Within r²SCAN, Fe5Rh2Pt (I4/mmm) (remark: metallic, and in good metals electrons carry most of the heat) is found to have a B/G ratio of 2.65, a longitudinal speed of sound of 5.33 km/s, a transverse wave speed c_T of 2.67 km/s, an average acoustic velocity of 3.00 km/s, a Debye temperature T_D of 377 K and a minimum lattice thermal conductivity κ_min of 1.1 W m-1 K-1.

Within r²SCAN, LaYCo (Cm) is found to have a Néel point of 249 K, a T_MF of 414 K, a Curie–Weiss temperature of 311 K, a magnon bandwidth of 302 meV, a maximum magnon velocity of 33 km/s and a slowest spin-wave velocity v_sw of 11 km/s.